Compound; Symmetry; Case; Method; Remark; Surface energy [J/m2]
trigonal Hf2N2Te; P-3m1; (0001) slab; DFT (r2SCAN); -; 0.63
orthorhombic CaNi2O4; Pnma; (302) slab; DFT (r2SCAN); perhaps lowered by a distortion; 1.36